Computed values

Q: What does r²SCAN give for RuCo₂PdSi₈ (space group Pmmm, No. 47) (at 16 GPa)?
A: The volume per atom is 12.8 Å³/atom.

Task: estimate the CHGNet 0.3.0 (machine-learned potential) result for HfZrTi₂O₈ (space group C222, No. 21) (-2% equibiaxial strain in (100)).
Answer: volume per atom 12.9 Å³/atom